Calculated properties

Calculations on the reaction Si-CH3 + HBr → Si-Br + CH4 of one molecule with one Si-CH3 bond in non-crystalline SiCN hydrogenated to 39 at.% H (cell formula Si$_{36}$N$_{22}$C$_{28}$H$_{54}$) (TS at a single typical site (before reaction: bond length 1.86 Å, Si under attack with 2 N and 2 C neighbors, departing C with 3 H and 1 Si at 110°, 110° and 113° to the bond)) with r2SCAN+rVV10 (remark: the glass is a bond-switching model; the highest of 2 saddles) yield a net atomic charge on the attacked Si (Bader) of 2.93 e, a Bader effective charge of the departing C atom of -0.68 e, an AIM charge on the bromine atom from the reactant molecule of -0.65 e and a partial charge (Bader) on the transferred H of 0.28 e. With r2SCAN+rVV10, we obtain for the reaction Si-O + HF → Si-F + H-O of one molecule with one Si-O bond in amorphous porous organosilicate (SiCOH) with a 2:3 molar ratio of methyl groups to silicon (Si$_{27}$C$_{18}$O$_{45}$H$_{54}$ structural model) (at one 1.62 Å bond picked as typical, with the attacked Si bonded to 3 O and 1 C, and the leaving O to 2 Si at an angle of 139° to the bond, before the molecule comes) (remark: the glass is a bond-switching model) a net atomic charge on the attacked Si (Bader) of 3.16 e and a Bader effective charge of the departing O atom of -1.64 e. Calculations on the reaction Si-O + H2O → Si-OH + H-O of one molecule with one Si-O bond in a-HfSiO$_{4}$ (at one 1.59 Å bond picked for a low transition state, with the attacked Si bonded to 4 O, and the leaving O to 1 Si and 1 Hf at an angle of 117° to the bond, with the molecule beside it, before it reacts) with r2SCAN+rVV10 (remark: a learned potential made the glass; other bonds change too) yield a net atomic charge on the attacked Si (Bader) of 3.24 e, a Bader effective charge of the departing O atom of -1.46 e, an AIM charge on the oxygen atom from the reactant molecule of -1.29 e and a partial charge (Bader) on the transferred H of 0.67 e. Calculations on the reaction Si-C + HF → Si-F + H-C of one molecule with one Si-C bond in Si$_{40}$C$_{44}$H$_{60}$ model of a-SiC:H at 42 at% H (at one 1.95 Å bond picked as typical, with the attacked Si bonded to 1 H and 3 C, and the leaving C to 4 Si at angles of 108°, 109° and 110° to the bond, at the transition state) with r2SCAN+rVV10 (remark: the glass is a bond-switching model; the highest of 2 saddles; a higher saddle may lie on the way) yield a net atomic charge on the attacked Si (Bader) of 2.71 e, a Bader effective charge of the departing C atom of -2.45 e, an AIM charge on the fluorine atom from the reactant molecule of -0.79 e and a partial charge (Bader) on the transferred H of 0.45 e. With r2SCAN+rVV10, we obtain for the reaction Si-O + HCl → Si-Cl + H-O of one molecule with one Si-O bond in PSG with a cation fraction P/(P + Si) of 1/9 (model Si$_{32}$P$_{4}$O$_{74}$) (initial adsorbate-free structure, one representative bond, r = 1.63 Å, attacked atom Si (neighbors O ×4), leaving atom O (neighbors Si ×2, bond angle 156°)) (remark: the glass is a bond-switching model) a net atomic charge on the attacked Si (Bader) of 3.27 e and a Bader effective charge of the departing O atom of -1.64 e. Calculations on the reaction Si-O + H2O → Si-OH + H-O of one molecule with one Si-O bond in amorphous SiO$_{2}$ structure of typical density obtained via bond-switching moves (before the molecule arrives, at one 1.63 Å bond selected for its low-energy transition state, attacked Si coordinated to 4 O, leaving O to 2 Si at 130° to that bond) with r2SCAN+rVV10 (remark: the glass is a bond-switching model) yield a net atomic charge on the attacked Si (Bader) of 3.26 e and a Bader effective charge of the departing O atom of -1.62 e. Calculations on the reaction Si-C + HF → Si-F + H-C of one molecule with one Si-C bond in H-containing amorphous SiOCN (11 at.% H, simulated as Si$_{40}$O$_{40}$N$_{18}$C$_{10}$H$_{14}$) (TS at a single typical site (before reaction: bond length 1.84 Å, Si under attack with 1 O and 3 C neighbors, departing C with 2 H and 2 Si at 105°, 109° and 114° to the bond)) with r2SCAN+rVV10 (remark: the glass is a bond-switching model) yield a net atomic charge on the attacked Si (Bader) of 2.88 e, a Bader effective charge of the departing C atom of -1.42 e, an AIM charge on the fluorine atom from the reactant molecule of -0.80 e and a partial charge (Bader) on the transferred H of 0.48 e. With r2SCAN+rVV10, we obtain for the reaction Si-OH + H2O → Si-OH + H2O of one molecule with one Si-OH bond in SiO$_{2}$ glass with six Si atoms per OH group (represented by Si$_{36}$O$_{75}$H$_{6}$) (at one 1.62 Å bond picked as typical, with the attacked Si bonded to 4 O, and the leaving O to 1 H and 1 Si at an angle of 118° to the bond, at the transition state) (remark: the glass is a bond-switching model; the highest of 2 saddles) a net atomic charge on the attacked Si (Bader) of 3.26 e, a Bader effective charge of the departing O atom of -1.43 e, an AIM charge on the oxygen atom from the reactant molecule of -1.36 e and a partial charge (Bader) on the transferred H of 0.67 e. With r2SCAN+rVV10, we obtain for the reaction Si-N + NH3 → Si-NH2 + H-N of one molecule with one Si-N bond in a-Si$_{4}$O$_{5}$N$_{2}$ (at one 1.76 Å bond picked as typical, with the attacked Si bonded to 3 O and 1 N, and the leaving N to 3 Si at angles of 111° and 119° to the bond, in the product) (remark: a learned potential made the glass) a net atomic charge on the attacked Si (Bader) of 3.21 e, a Bader effective charge of the departing N atom of -1.96 e, an AIM charge on the nitrogen atom from the reactant molecule of -1.60 e and a partial charge (Bader) on the transferred H of 0.44 e. Calculations on the reaction Si-O + HBr → Si-Br + H-O of one molecule with one Si-O bond in organosilicate glass (SiCOH) with CH2 as a quarter of its bridges (modelled as Si32C16O48H32) (at one 1.63 Å bond picked for a low transition state, with the attacked Si bonded to 3 O and 1 C, and the leaving O to 2 Si at an angle of 130° to the bond, with the molecule beside it, before it reacts) with r2SCAN+rVV10 (remark: the glass is a bond-switching model) yield a net atomic charge on the attacked Si (Bader) of 3.15 e, a Bader effective charge of the departing O atom of -1.63 e, an AIM charge on the bromine atom from the reactant molecule of -0.20 e and a partial charge (Bader) on the transferred H of 0.21 e. With r2SCAN+rVV10, we obtain for the reaction Si-N + NH3 → Si-NH2 + H-N of one molecule with one Si-N bond in hydrogenated silicon-rich silicon nitride (SRN, a-SiN:H, H atomic fraction 13%) represented by Si$_{52}$N$_{56}$H$_{16}$ (at one 1.78 Å bond picked as typical, with the attacked Si bonded to 3 N and 1 Si, and the leaving N to 3 Si at angles of 116° and 122° to the bond, in the product) (remark: the glass is a bond-switching model; the attacked bond doesn't fully break) a net atomic charge on the attacked Si (Bader) of 2.57 e, a Bader effective charge of the departing N atom of -1.99 e, an AIM charge on the nitrogen atom from the reactant molecule of -1.49 e and a partial charge (Bader) on the transferred H of 0.43 e. With r2SCAN+rVV10, we obtain for the reaction Si-O + HF → Si-F + H-O of one molecule with one Si-O bond in Si$_{22}$C$_{22}$O$_{33}$H$_{66}$ supercell representing low-k OSG (SiCOH) with one terminal methyl per Si (at one 1.63 Å bond picked as typical, with the attacked Si bonded to 3 O and 1 C, and the leaving O to 2 Si at an angle of 148° to the bond, before the molecule comes) (remark: the glass is a bond-switching model) a net atomic charge on the attacked Si (Bader) of 3.15 e and a Bader effective charge of the departing O atom of -1.65 e. Calculations on the reaction Si-C + NH3 → Si-NH2 + H-C of one molecule with one Si-C bond in amorphous SiOC (9 at.% C, no H, modeled as Si$_{42}$C$_{10}$O$_{64}$) (at one 1.89 Å bond picked as typical, with the attacked Si bonded to 3 O and 1 C, and the leaving C to 4 Si at angles of 107°, 114° and 117° to the bond, with the molecule beside it, before it reacts) with r2SCAN+rVV10 (remark: the glass is a bond-switching model; other bonds change too) yield a net atomic charge on the attacked Si (Bader) of 3.14 e, a Bader effective charge of the departing C atom of -2.72 e, an AIM charge on the nitrogen atom from the reactant molecule of -1.39 e and a partial charge (Bader) on the transferred H of 0.50 e. With r2SCAN+rVV10, we obtain for the reaction Si-O + HF → Si-F + H-O of one molecule with one Si-O bond in amorphous Si2N2O (at one 1.63 Å bond picked for a low transition state, with the attacked Si bonded to 3 O and 1 N, and the leaving O to 2 Si at an angle of 122° to the bond, with the molecule beside it, before it reacts) (remark: a learned potential made the glass) a net atomic charge on the attacked Si (Bader) of 3.19 e, a Bader effective charge of the departing O atom of -1.62 e, an AIM charge on the fluorine atom from the reactant molecule of -0.80 e and a partial charge (Bader) on the transferred H of 0.76 e. Calculations on the reaction Si-O + HF → Si-F + H-O of one molecule with one Si-O bond in a-Al$_{2}$SiO$_{5}$ (at one 1.72 Å bond picked for a low transition state, with the attacked Si bonded to 5 O, and the leaving O to 1 Si and 2 Al at angles of 98° and 132° to the bond, before the molecule comes) with r2SCAN+rVV10 (remark: a learned potential made the glass) yield a net atomic charge on the attacked Si (Bader) of 3.25 e and a Bader effective charge of the departing O atom of -1.65 e. With r2SCAN+rVV10, we obtain for the reaction Si-O + HCl → Si-Cl + H-O of one molecule with one Si-O bond in organosilicate glass (SiCOH) with CH3/Si = 1/3 (Si$_{30}$C$_{10}$O$_{55}$H$_{30}$ model) (transition state for attack on a representative 1.62 Å Si–O bond, attacked Si coordinated by 4 O, leaving O by 2 Si at 132° to that bond) (remark: the glass is a bond-switching model; the highest of 2 saddles) a net atomic charge on the attacked Si (Bader) of 3.20 e, a Bader effective charge of the departing O atom of -1.49 e, an AIM charge on the chlorine atom from the reactant molecule of -0.76 e and a partial charge (Bader) on the transferred H of 0.67 e. With r2SCAN+rVV10, we obtain for the reaction Si-H + H2 → Si-H + H2 of one molecule with one Si-H bond in a-SiN:H with 20 at.% H (Si$_{44}$N$_{62}$H$_{26}$ model) (at one 1.47 Å bond picked for a low product, with the attacked Si bonded to 1 H and 3 N, and the leaving H to 1 Si, with the molecule beside it, before it reacts) (remark: the glass is a bond-switching model) a net atomic charge on the attacked Si (Bader) of 2.96 e, a Bader effective charge of the departing H atom of -0.66 e, a net atomic charge of the molecule's attacking H from Bader analysis of -0.02 e and a partial charge (Bader) on the transferred H of 0.02 e. Calculations on the reaction Si-Si + NH3 → Si-NH2 + H-Si of one molecule with one Si-Si bond in a-Si:H (10% H, H$_{12}$Si$_{108}$ cell) (at one 2.49 Å bond picked for a low transition state, with the attacked Si bonded to 4 Si, and the leaving Si to 4 Si at angles of 82°, 111° and 132° to the bond, in the product) with r2SCAN+rVV10 (remark: a learned potential made the glass) yield a net atomic charge on the attacked Si (Bader) of 0.84 e, a Bader effective charge of the departing Si atom of 0.53 e, an AIM charge on the nitrogen atom from the reactant molecule of -1.60 e and a partial charge (Bader) on the transferred H of -0.64 e. With r2SCAN+rVV10, we obtain for the reaction Si-O + HCl → Si-Cl + H-O of one molecule with one Si-O bond in fluorosilicate glass (SiOF) with 7% F (modelled as Si36F8O68) (at one 1.63 Å bond picked for a low transition state, with the attacked Si bonded to 4 O, and the leaving O to 2 Si at an angle of 132° to the bond, at the transition state) (remark: the glass is a bond-switching model; the highest of 2 saddles) a net atomic charge on the attacked Si (Bader) of 3.19 e, a Bader effective charge of the departing O atom of -1.50 e, an AIM charge on the chlorine atom from the reactant molecule of -0.75 e and a partial charge (Bader) on the transferred H of 0.69 e. With r2SCAN+rVV10, we obtain for the reaction Si-O + H2O → Si-OH + H-O of one molecule with one Si-O bond in Si$_{44}$O$_{66}$ model of amorphous SiOₓ with x = 1.5 (at one 1.65 Å bond picked for a low transition state, with the attacked Si bonded to 3 O and 1 Si, and the leaving O to 2 Si at an angle of 121° to the bond, before the molecule comes) (remark: the glass is a bond-switching model) a net atomic charge on the attacked Si (Bader) of 2.49 e and a Bader effective charge of the departing O atom of -1.63 e. Calculations on the reaction Si-N + HF → Si-F + H-N of one molecule with one Si-N bond in a-Si$_{3}$N$_{4}$ (TS, one site selected for low E$_{TS}$: d(Si–N) = 1.66 Å, CN(attacked Si) = 4 N, CN(leaving N) = 3 Si, angles to the bond 113° and 121°) with r2SCAN+rVV10 (remark: a learned potential made the glass; the attacked bond doesn't fully break) yield a net atomic charge on the attacked Si (Bader) of 3.09 e, a Bader effective charge of the departing N atom of -2.28 e, an AIM charge on the fluorine atom from the reactant molecule of -0.82 e and a partial charge (Bader) on the transferred H of 0.68 e.